Simulation summary

compound & space group & case & theory & remark & static dielectric constant & experiment \\
\hline
Mg$_2$Zn$_4$Se$_3$S$_2$Te & P1, triclinic & - & r²SCAN & - & 8.6 & - \\
RbKCaSnO4 & P2/m & - & r2SCAN+D3(BJ) & - & 10.2 & - \\
CuAg$_2$C$_3$N$_3$Se$_3$ & Cm, monoclinic & - & r²SCAN & - & 6.4 & - \\
CsLiZnSe$_2$ & I-4m2, tetragonal & - & PBEsol & - & 10.2 & - \\
potassium lanthanum sulfide & R-3m, rhombohedral & -3% uniaxial strain along [1-100] & PBEsol & - & 12.5 & - \\
Ca$_5$Bi$_2$O$_2$ & P4/mmm, tetragonal & - & PBEsol & doubtful & 21.9 & - \\
Mg$_4$P$_2$O & I4/mmm, tetragonal & - & PBEsol & - & 32.4 & - \\
barium metatantalate & Pbam, orthorhombic & - & PBEsol & - & 41.0 & BaTa2O6 (phase not stated): static permittivity 22 (film, sputtered) \\
Sc$_2$ZnSiO$_6$ & R3, rhombohedral & - & PBEsol & - & 18.3 & - \\
NaAg2ScCl6 & R-3 & -1% uniaxial strain along [1-100] & r²SCAN & - & 9.7 & - \\
calcium tetrafluoroberyllate & I4$_1$/a, tetragonal & +5.4% shear strain between [110] and [001] & PBEsol & - & 7.7 & - \\
NaLi$_2$N$_9$ & C2/m, monoclinic & - & r²SCAN & - & 8.5 & - \\